Simulation summary

[r2SCAN+U] ZnCoF6 in R-3, rhombohedral, temperature: 600 K: cutoff frequency for 50% of the phonon heat transport = 61 cm^-1, cutoff frequency for 90% of the phonon heat transport = 150 cm^-1
[r²SCAN] Sc4Zr3O12 (scandium zirconate) in P-1, triclinic, temperature: 300 K: cutoff frequency for 50% of the phonon heat transport = 59 cm^-1, cutoff frequency for 90% of the phonon heat transport = 190 cm^-1
[r²SCAN] Gd2OSeF2 in P63/m, hexagonal, temperature: 600 K: cutoff frequency for 50% of the phonon heat transport = 50 cm^-1, cutoff frequency for 90% of the phonon heat transport = 135 cm^-1
[r²SCAN] ZnScAlS4 in Imma, orthorhombic, temperature: 600 K: cutoff frequency for 50% of the phonon heat transport = 51 cm^-1, cutoff frequency for 90% of the phonon heat transport = 153 cm^-1
[r²SCAN] SnGe2O4 in P42/mbc, at 600 K: cutoff frequency for 50% of the phonon heat transport = 44 cm^-1, cutoff frequency for 90% of the phonon heat transport = 138 cm^-1
[r²SCAN] 3R-AgRhO2, temperature: 300 K: cutoff frequency for 50% of the phonon heat transport = 131 cm^-1, cutoff frequency for 90% of the phonon heat transport = 242 cm^-1
[r2SCAN+rVV10] GeP2 (germanium diphosphide) in Pbam, orthorhombic, temperature: 300 K: cutoff frequency for 50% of the phonon heat transport = 79 cm^-1, cutoff frequency for 90% of the phonon heat transport = 165 cm^-1
[r2SCAN+rVV10] NaLi2AcBi2 in P-3m1, trigonal, temperature: 300 K: cutoff frequency for 50% of the phonon heat transport = 37 cm^-1, cutoff frequency for 90% of the phonon heat transport = 66 cm^-1
[r²SCAN] TiSnO4 in Cm, at 300 K: cutoff frequency for 50% of the phonon heat transport = 76 cm^-1, cutoff frequency for 90% of the phonon heat transport = 197 cm^-1
[r2SCAN+U] NiGeO3 in R-3, at 600 K: cutoff frequency for 50% of the phonon heat transport = 91 cm^-1, cutoff frequency for 90% of the phonon heat transport = 228 cm^-1
[r2SCAN+rVV10] ordered ZrSe1.5S1.5 in Pm, monoclinic, temperature: 600 K: cutoff frequency for 50% of the phonon heat transport = 47 cm^-1, cutoff frequency for 90% of the phonon heat transport = 128 cm^-1
[r2SCAN+U] NiPdO3 in R-3, rhombohedral, temperature: 600 K: cutoff frequency for 50% of the phonon heat transport = 92 cm^-1, cutoff frequency for 90% of the phonon heat transport = 180 cm^-1
[r²SCAN] TlPd3O4 in Fm-3m, cubic, temperature: 600 K: cutoff frequency for 50% of the phonon heat transport = 97 cm^-1, cutoff frequency for 90% of the phonon heat transport = 262 cm^-1
[r2SCAN+U] CaV2O(PO4)2 in Pnma, orthorhombic, temperature: 300 K: cutoff frequency for 50% of the phonon heat transport = 70 cm^-1, cutoff frequency for 90% of the phonon heat transport = 309 cm^-1
[r²SCAN] CdBeS2 in Pmc21, orthorhombic, temperature: 600 K: cutoff frequency for 50% of the phonon heat transport = 43 cm^-1, cutoff frequency for 90% of the phonon heat transport = 180 cm^-1
[r²SCAN] P2Te2O9 in Cc, monoclinic, temperature: 300 K: cutoff frequency for 50% of the phonon heat transport = 43 cm^-1, cutoff frequency for 90% of the phonon heat transport = 120 cm^-1
[r²SCAN] ordered Ba0.5Sr0.5Ga2O4 in Imm2, orthorhombic, temperature: 600 K: cutoff frequency for 50% of the phonon heat transport = 46 cm^-1, cutoff frequency for 90% of the phonon heat transport = 252 cm^-1
[r²SCAN] cubic lanthanum oxide in Ia-3, cubic, temperature: 300 K: cutoff frequency for 50% of the phonon heat transport = 42 cm^-1, cutoff frequency for 90% of the phonon heat transport = 103 cm^-1
[r²SCAN] Na2Cr2TiS6 in C2/m, monoclinic, temperature: 600 K: cutoff frequency for 50% of the phonon heat transport = 69 cm^-1, cutoff frequency for 90% of the phonon heat transport = 182 cm^-1
[r²SCAN] NdTaO4 in P2/c, at 300 K: cutoff frequency for 50% of the phonon heat transport = 63 cm^-1, cutoff frequency for 90% of the phonon heat transport = 240 cm^-1
[r2SCAN+rVV10] RbAgThSe3 in Cmcm, orthorhombic, temperature: 300 K: cutoff frequency for 50% of the phonon heat transport = 33 cm^-1, cutoff frequency for 90% of the phonon heat transport = 76 cm^-1
[r²SCAN] Cr3Sn2Se8 in C2/m, monoclinic, temperature: 300 K: cutoff frequency for 50% of the phonon heat transport = 35 cm^-1, cutoff frequency for 90% of the phonon heat transport = 86 cm^-1
[r2SCAN+rVV10] BaAu2SnSe4 in I222, at 300 K: cutoff frequency for 50% of the phonon heat transport = 24 cm^-1, cutoff frequency for 90% of the phonon heat transport = 65 cm^-1
[r²SCAN] BiZrO4 in P-1, at 600 K: cutoff frequency for 50% of the phonon heat transport = 47 cm^-1, cutoff frequency for 90% of the phonon heat transport = 284 cm^-1
[r²SCAN] La3YO6 in R-3, rhombohedral, temperature: 300 K: cutoff frequency for 50% of the phonon heat transport = 48 cm^-1, cutoff frequency for 90% of the phonon heat transport = 116 cm^-1
[r²SCAN] AgVAsO6 in C2/c, monoclinic, temperature: 300 K: cutoff frequency for 50% of the phonon heat transport = 64 cm^-1, cutoff frequency for 90% of the phonon heat transport = 174 cm^-1
[r²SCAN] Cs2K2RuO4 in C2/m, monoclinic, temperature: 300 K: cutoff frequency for 50% of the phonon heat transport = 36 cm^-1, cutoff frequency for 90% of the phonon heat transport = 144 cm^-1
[r²SCAN] Ba2Cu2ZrS5 in C2/m, monoclinic, temperature: 300 K: cutoff frequency for 50% of the phonon heat transport = 46 cm^-1, cutoff frequency for 90% of the phonon heat transport = 106 cm^-1
[r²SCAN] HfNH in F-43m, at 600 K: cutoff frequency for 50% of the phonon heat transport = 111 cm^-1, cutoff frequency for 90% of the phonon heat transport = 183 cm^-1
[r2SCAN+U] Li6CoO4 in P42/nmc, tetragonal, temperature: 300 K: cutoff frequency for 50% of the phonon heat transport = 96 cm^-1, cutoff frequency for 90% of the phonon heat transport = 305 cm^-1
[r²SCAN] CuMnIn4S8 in R3m, rhombohedral, temperature: 300 K: cutoff frequency for 50% of the phonon heat transport = 37 cm^-1, cutoff frequency for 90% of the phonon heat transport = 93 cm^-1
[r2SCAN+U] MnScIrO6 in P-31c, trigonal, temperature: 300 K: cutoff frequency for 50% of the phonon heat transport = 83 cm^-1, cutoff frequency for 90% of the phonon heat transport = 225 cm^-1